Relaxed structures from a DFT study of the etch step *RuO3 + *Cl → RuO3Cl(g) (the Ru is an adatom, and takes Cl from the terrace) on Ru(10-10) with 1.1 Cl per nm² on its terrace

They can include metastable forms and reference structures, such as a clean host or a free molecule. Learned potentials proposed many of the starting structures, and made any amorphous part.

A slab (ClO3Ru65), relaxed in r2SCAN+rVV10 with the first 32 atoms held:
69
Lattice="10.788 0 0 -5.394 8.5036 0 0 0 22.5" pbc="T T F"
Ru 0 1.063 6
Ru 2.697 1.063 6
Ru 5.394 1.063 6
Ru 8.091 1.063 6
Ru -2.697 5.315 6
Ru 0 5.315 6
Ru 2.697 5.315 6
Ru 5.394 5.315 6
Ru -1.349 3.189 6.779
Ru 1.349 3.189 6.779
Ru 4.046 3.189 6.779
Ru 6.743 3.189 6.779
Ru -4.045 7.441 6.779
Ru -1.348 7.441 6.779
Ru 1.349 7.441 6.779
Ru 4.046 7.441 6.779
Ru 1.349 1.063 8.336
Ru 4.045 1.063 8.336
Ru 6.743 1.063 8.336
Ru 9.44 1.063 8.336
Ru -1.349 5.315 8.336
Ru 1.349 5.315 8.336
Ru 4.046 5.315 8.336
Ru 6.743 5.315 8.336
Ru 0 3.189 9.114
Ru 2.697 3.189 9.114
Ru 5.394 3.189 9.114
Ru 8.091 3.189 9.114
Ru -2.697 7.441 9.114
Ru 0 7.441 9.114
Ru 2.697 7.441 9.114
Ru 5.394 7.441 9.114
Ru 0 1.057 10.709
Ru 2.698 1.062 10.704
Ru 5.39 1.066 10.701
Ru 8.096 1.061 10.708
Ru -2.694 5.319 10.703
Ru -0.024 5.308 10.669
Ru 2.697 5.311 10.684
Ru 5.415 5.324 10.669
Ru 1.33 3.192 11.449
Ru 6.744 3.182 11.449
Ru 1.327 7.442 11.448
Ru -1.344 3.193 11.464
Ru 4.069 3.192 11.45
Ru -4.054 7.435 11.491
Ru -1.339 7.439 11.465
Ru 4.048 7.448 11.47
Ru 4.034 5.323 12.939
Ru 4.051 1.039 12.987
Ru 1.329 1.063 12.987
Ru 6.745 1.069 13.016
Ru 9.473 1.106 13.011
Ru -1.346 5.314 13.004
Ru 1.351 5.339 12.958
Ru 6.728 5.28 12.994
Ru 8.084 3.191 13.695
Ru -2.706 7.442 13.724
Ru 0.02 7.44 13.709
Ru 0.033 3.24 13.82
Ru 2.697 3.165 13.792
Ru 5.391 3.247 13.826
Ru 2.65 7.443 13.777
Ru 5.418 7.389 13.888
Ru 2.712 5.29 15.106
O 4.119 3.575 15.228
O 1.384 3.723 15.248
O 3.859 6.92 15.252
Cl -3.856 7.571 15.771

A slab (ClO3Ru65), relaxed in r2SCAN+rVV10 with the first 32 atoms held:
69
Lattice="10.788 0 0 -5.394 8.5036 0 0 0 22.5" pbc="T T F"
Ru 0 1.063 6
Ru 2.697 1.063 6
Ru 5.394 1.063 6
Ru 8.091 1.063 6
Ru -2.697 5.315 6
Ru 0 5.315 6
Ru 2.697 5.315 6
Ru 5.394 5.315 6
Ru -1.349 3.189 6.779
Ru 1.349 3.189 6.779
Ru 4.046 3.189 6.779
Ru 6.743 3.189 6.779
Ru -4.045 7.441 6.779
Ru -1.348 7.441 6.779
Ru 1.349 7.441 6.779
Ru 4.046 7.441 6.779
Ru 1.349 1.063 8.336
Ru 4.045 1.063 8.336
Ru 6.743 1.063 8.336
Ru 9.44 1.063 8.336
Ru -1.349 5.315 8.336
Ru 1.349 5.315 8.336
Ru 4.046 5.315 8.336
Ru 6.743 5.315 8.336
Ru 0 3.189 9.114
Ru 2.697 3.189 9.114
Ru 5.394 3.189 9.114
Ru 8.091 3.189 9.114
Ru -2.697 7.441 9.114
Ru 0 7.441 9.114
Ru 2.697 7.441 9.114
Ru 5.394 7.441 9.114
Ru 0.005 1.068 10.682
Ru 2.722 1.06 10.668
Ru 5.403 1.068 10.701
Ru 8.073 1.075 10.674
Ru -2.701 5.302 10.711
Ru 0.001 5.309 10.702
Ru 2.699 5.311 10.701
Ru 5.401 5.311 10.71
Ru 1.376 3.194 11.449
Ru 4.045 3.194 11.436
Ru -1.351 3.186 11.457
Ru 6.746 3.18 11.483
Ru -4.034 7.436 11.458
Ru -1.356 7.445 11.469
Ru 1.351 7.439 11.473
Ru 4.028 7.445 11.451
Ru 1.336 1.073 12.925
Ru 4.05 1.095 12.997
Ru 6.756 1.052 13.006
Ru 9.44 1.052 12.984
Ru -1.38 5.335 13.017
Ru 1.346 5.332 12.999
Ru 4.046 5.298 13.011
Ru 6.766 5.291 12.987
Ru 5.377 3.193 13.742
Ru -0.019 7.437 13.672
Ru 2.692 7.431 13.693
Ru 2.701 3.128 13.824
Ru -0.012 3.203 13.81
Ru 5.36 7.439 13.766
Ru -2.7 7.484 13.808
Ru 8.108 3.134 13.913
Ru 0.086 1.077 15.109
O 1.452 2.783 15.227
O -4.123 7.955 15.212
O -1.21 2.642 15.299
Cl 6.562 3.367 15.763

A slab (ClO3Ru65, net moment 0.1 μB), relaxed in r2SCAN+rVV10 with the first 32 atoms held:
69
Lattice="10.788 0 0 -5.394 8.5036 0 0 0 22.5" pbc="T T F"
Ru 0 1.063 6
Ru 2.697 1.063 6
Ru 5.394 1.063 6
Ru 8.091 1.063 6
Ru -2.697 5.315 6
Ru 0 5.315 6
Ru 2.697 5.315 6
Ru 5.394 5.315 6
Ru -1.349 3.189 6.779
Ru 1.349 3.189 6.779
Ru 4.046 3.189 6.779
Ru 6.743 3.189 6.779
Ru -4.045 7.441 6.779
Ru -1.348 7.441 6.779
Ru 1.349 7.441 6.779
Ru 4.046 7.441 6.779
Ru 1.349 1.063 8.336
Ru 4.045 1.063 8.336
Ru 6.743 1.063 8.336
Ru 9.44 1.063 8.336
Ru -1.349 5.315 8.336
Ru 1.349 5.315 8.336
Ru 4.046 5.315 8.336
Ru 6.743 5.315 8.336
Ru 0 3.189 9.114
Ru 2.697 3.189 9.114
Ru 5.394 3.189 9.114
Ru 8.091 3.189 9.114
Ru -2.697 7.441 9.114
Ru 0 7.441 9.114
Ru 2.697 7.441 9.114
Ru 5.394 7.441 9.114
Ru 0.004 1.068 10.682
Ru 2.722 1.061 10.668
Ru 5.401 1.068 10.701
Ru 8.072 1.075 10.673
Ru -2.702 5.303 10.71
Ru 0 5.309 10.702
Ru 2.7 5.311 10.701
Ru 5.401 5.312 10.709
Ru 1.375 3.193 11.448
Ru 4.046 3.194 11.438
Ru -1.351 3.185 11.456
Ru 6.746 3.181 11.482
Ru -4.036 7.437 11.459
Ru -1.356 7.443 11.468
Ru 1.351 7.439 11.472
Ru 4.028 7.445 11.452
Ru 1.336 1.074 12.925
Ru 4.047 1.091 12.992
Ru 6.755 1.055 13
Ru 9.44 1.052 12.982
Ru -1.381 5.331 13.011
Ru 1.347 5.327 12.995
Ru 4.045 5.302 13.007
Ru 6.766 5.293 12.987
Ru 5.379 3.187 13.74
Ru -0.019 7.439 13.678
Ru 2.692 7.433 13.697
Ru 2.696 3.132 13.82
Ru -0.011 3.207 13.809
Ru 5.361 7.439 13.767
Ru -2.705 7.484 13.81
Ru 8.106 3.133 13.914
Ru 0.087 1.081 15.111
O 1.449 2.774 15.23
O -4.125 7.956 15.216
O -1.21 2.646 15.298
Cl 6.559 3.354 15.769

A slab (ClO3Ru65), relaxed in r2SCAN+rVV10 with the first 32 atoms held:
69
Lattice="10.788 0 0 -5.394 8.5036 0 0 0 22.5" pbc="T T F"
Ru 0 1.063 6
Ru 2.697 1.063 6
Ru 5.394 1.063 6
Ru 8.091 1.063 6
Ru -2.697 5.315 6
Ru 0 5.315 6
Ru 2.697 5.315 6
Ru 5.394 5.315 6
Ru -1.349 3.189 6.779
Ru 1.349 3.189 6.779
Ru 4.046 3.189 6.779
Ru 6.743 3.189 6.779
Ru -4.045 7.441 6.779
Ru -1.348 7.441 6.779
Ru 1.349 7.441 6.779
Ru 4.046 7.441 6.779
Ru 1.349 1.063 8.336
Ru 4.045 1.063 8.336
Ru 6.743 1.063 8.336
Ru 9.44 1.063 8.336
Ru -1.349 5.315 8.336
Ru 1.349 5.315 8.336
Ru 4.046 5.315 8.336
Ru 6.743 5.315 8.336
Ru 0 3.189 9.114
Ru 2.697 3.189 9.114
Ru 5.394 3.189 9.114
Ru 8.091 3.189 9.114
Ru -2.697 7.441 9.114
Ru 0 7.441 9.114
Ru 2.697 7.441 9.114
Ru 5.394 7.441 9.114
Ru -0.003 1.061 10.684
Ru 2.72 1.067 10.67
Ru 5.399 1.069 10.704
Ru 8.072 1.061 10.672
Ru -2.698 5.311 10.703
Ru 0.001 5.313 10.708
Ru 2.697 5.316 10.704
Ru 5.395 5.312 10.704
Ru -1.364 3.188 11.443
Ru -4.023 7.444 11.434
Ru 1.357 3.201 11.482
Ru 4.033 3.185 11.458
Ru 6.747 3.185 11.493
Ru -1.348 7.438 11.457
Ru 1.353 7.442 11.454
Ru 4.029 7.438 11.465
Ru 1.334 1.048 12.928
Ru 6.751 1.014 12.995
Ru 4.046 1.074 12.998
Ru 9.439 1.109 12.972
Ru -1.35 5.301 13.013
Ru 4.026 5.269 12.999
Ru 6.746 5.335 12.977
Ru 1.376 5.379 13.009
Ru 5.399 3.198 13.734
Ru -0.022 7.44 13.696
Ru 2.648 3.142 13.814
Ru 0.001 3.184 13.777
Ru 8.06 3.197 13.76
Ru 5.377 7.415 13.787
Ru -2.674 7.5 13.823
Ru 2.755 7.487 13.815
Ru 0.065 1.027 15.116
O -3.962 7.853 15.217
O 1.253 2.648 15.253
O 4.093 7.984 15.254
Cl 6.707 3.229 15.727

A slab (ClO3Ru65, net moment 0.3 μB), relaxed in r2SCAN+rVV10 with the first 32 atoms held:
69
Lattice="10.788 0 0 -5.394 8.5036 0 0 0 22.5" pbc="T T F"
Ru 0 1.063 6
Ru 2.697 1.063 6
Ru 5.394 1.063 6
Ru 8.091 1.063 6
Ru -2.697 5.315 6
Ru 0 5.315 6
Ru 2.697 5.315 6
Ru 5.394 5.315 6
Ru -1.349 3.189 6.779
Ru 1.349 3.189 6.779
Ru 4.046 3.189 6.779
Ru 6.743 3.189 6.779
Ru -4.045 7.441 6.779
Ru -1.348 7.441 6.779
Ru 1.349 7.441 6.779
Ru 4.046 7.441 6.779
Ru 1.349 1.063 8.336
Ru 4.045 1.063 8.336
Ru 6.743 1.063 8.336
Ru 9.44 1.063 8.336
Ru -1.349 5.315 8.336
Ru 1.349 5.315 8.336
Ru 4.046 5.315 8.336
Ru 6.743 5.315 8.336
Ru 0 3.189 9.114
Ru 2.697 3.189 9.114
Ru 5.394 3.189 9.114
Ru 8.091 3.189 9.114
Ru -2.697 7.441 9.114
Ru 0 7.441 9.114
Ru 2.697 7.441 9.114
Ru 5.394 7.441 9.114
Ru 0.004 1.064 10.701
Ru 2.697 1.065 10.709
Ru 5.395 1.063 10.701
Ru 8.089 1.058 10.702
Ru -2.702 5.319 10.698
Ru -0.014 5.309 10.676
Ru 2.695 5.317 10.689
Ru 5.41 5.316 10.68
Ru 1.324 7.443 11.441
Ru -1.345 3.192 11.462
Ru 1.348 3.176 11.489
Ru 4.062 3.187 11.46
Ru 6.742 3.193 11.47
Ru -4.055 7.438 11.46
Ru -1.345 7.443 11.458
Ru 4.063 7.447 11.463
Ru 1.372 5.327 12.931
Ru 1.321 1.007 13.007
Ru 4.052 1.04 13.007
Ru 6.733 1.079 12.993
Ru 9.468 1.103 13.002
Ru -1.357 5.318 12.999
Ru 4.025 5.301 12.958
Ru 6.736 5.333 13.004
Ru 5.407 3.191 13.729
Ru 8.113 3.188 13.688
Ru -2.687 7.441 13.699
Ru 2.707 3.177 13.791
Ru -0.024 3.253 13.816
Ru -0.013 7.374 13.808
Ru 5.349 7.381 13.817
Ru 2.709 7.486 13.788
O 1.326 3.776 15.193
Ru 2.633 5.382 15.184
O 1.303 6.898 15.219
O 3.985 6.967 15.267
Cl 4.298 3.737 15.839

A slab (ClO3Ru65, net moment 0.3 μB), relaxed in r2SCAN+rVV10 with the first 32 atoms held:
69
Lattice="10.788 0 0 -5.394 8.5036 0 0 0 22.5" pbc="T T F"
Ru 0 1.063 6
Ru 2.697 1.063 6
Ru 5.394 1.063 6
Ru 8.091 1.063 6
Ru -2.697 5.315 6
Ru 0 5.315 6
Ru 2.697 5.315 6
Ru 5.394 5.315 6
Ru -1.349 3.189 6.779
Ru 1.349 3.189 6.779
Ru 4.046 3.189 6.779
Ru 6.743 3.189 6.779
Ru -4.045 7.441 6.779
Ru -1.348 7.441 6.779
Ru 1.349 7.441 6.779
Ru 4.046 7.441 6.779
Ru 1.349 1.063 8.336
Ru 4.045 1.063 8.336
Ru 6.743 1.063 8.336
Ru 9.44 1.063 8.336
Ru -1.349 5.315 8.336
Ru 1.349 5.315 8.336
Ru 4.046 5.315 8.336
Ru 6.743 5.315 8.336
Ru 0 3.189 9.114
Ru 2.697 3.189 9.114
Ru 5.394 3.189 9.114
Ru 8.091 3.189 9.114
Ru -2.697 7.441 9.114
Ru 0 7.441 9.114
Ru 2.697 7.441 9.114
Ru 5.394 7.441 9.114
Ru 0.001 1.063 10.701
Ru 2.695 1.068 10.701
Ru 5.398 1.062 10.701
Ru 8.09 1.061 10.71
Ru -2.702 5.31 10.697
Ru -0.014 5.321 10.676
Ru 2.695 5.313 10.689
Ru 5.41 5.314 10.681
Ru 1.324 3.186 11.441
Ru -1.346 3.187 11.458
Ru 4.063 3.183 11.463
Ru 6.733 3.192 11.46
Ru -4.046 7.437 11.47
Ru -1.345 7.437 11.462
Ru 4.062 7.443 11.46
Ru 1.347 7.454 11.488
Ru 1.372 5.303 12.93
Ru 1.339 1.049 12.992
Ru 4.074 1.024 13.001
Ru 6.716 1.119 13.007
Ru 9.447 1.088 13.007
Ru -1.358 5.311 12.998
Ru 4.025 5.329 12.958
Ru 6.736 5.297 13.005
Ru 8.1 3.188 13.699
Ru -2.676 7.442 13.687
Ru 5.407 7.438 13.726
Ru 2.709 3.144 13.787
Ru 5.351 3.247 13.817
Ru -0.014 3.256 13.809
Ru -0.024 7.378 13.814
Ru 2.709 7.451 13.794
O 1.302 3.728 15.22
Ru 2.628 5.246 15.183
O 1.318 6.849 15.191
O 3.986 3.664 15.266
Cl 4.274 6.92 15.831

A slab (ClO3Ru65, net moment 0.3 μB), relaxed in r2SCAN+rVV10 with the first 32 atoms held:
69
Lattice="10.788 0 0 -5.394 8.5036 0 0 0 22.5" pbc="T T F"
Ru 0 1.063 6
Ru 2.697 1.063 6
Ru 5.394 1.063 6
Ru 8.091 1.063 6
Ru -2.697 5.315 6
Ru 0 5.315 6
Ru 2.697 5.315 6
Ru 5.394 5.315 6
Ru -1.349 3.189 6.779
Ru 1.349 3.189 6.779
Ru 4.046 3.189 6.779
Ru 6.743 3.189 6.779
Ru -4.045 7.441 6.779
Ru -1.348 7.441 6.779
Ru 1.349 7.441 6.779
Ru 4.046 7.441 6.779
Ru 1.349 1.063 8.336
Ru 4.045 1.063 8.336
Ru 6.743 1.063 8.336
Ru 9.44 1.063 8.336
Ru -1.349 5.315 8.336
Ru 1.349 5.315 8.336
Ru 4.046 5.315 8.336
Ru 6.743 5.315 8.336
Ru 0 3.189 9.114
Ru 2.697 3.189 9.114
Ru 5.394 3.189 9.114
Ru 8.091 3.189 9.114
Ru -2.697 7.441 9.114
Ru 0 7.441 9.114
Ru 2.697 7.441 9.114
Ru 5.394 7.441 9.114
Ru -0.014 1.056 10.677
Ru 2.695 1.065 10.689
Ru 5.409 1.064 10.681
Ru 8.086 1.067 10.697
Ru -2.698 5.316 10.709
Ru 0.001 5.315 10.7
Ru 2.695 5.31 10.702
Ru 5.398 5.316 10.701
Ru 1.324 3.191 11.441
Ru -1.345 3.191 11.459
Ru 4.064 3.195 11.463
Ru 6.733 3.186 11.46
Ru -4.046 7.428 11.489
Ru -1.332 7.438 11.459
Ru 1.348 7.445 11.47
Ru 4.049 7.444 11.462
Ru 1.372 1.076 12.931
Ru 4.026 1.048 12.958
Ru 6.736 1.081 13.004
Ru 9.431 1.066 12.999
Ru -1.342 5.293 13.006
Ru 1.339 5.33 12.993
Ru 6.715 5.259 13.007
Ru 4.073 5.354 13.002
Ru 8.1 3.189 13.699
Ru 0.013 7.442 13.728
Ru 2.718 7.44 13.688
Ru -0.013 3.122 13.808
Ru 5.351 3.13 13.817
Ru 2.709 3.236 13.787
Ru -2.686 7.43 13.793
Ru 5.37 7.504 13.815
Ru 2.632 1.131 15.183
O 1.303 2.648 15.219
O -4.07 8.028 15.193
O 3.986 2.713 15.265
Cl -1.104 7.979 15.836
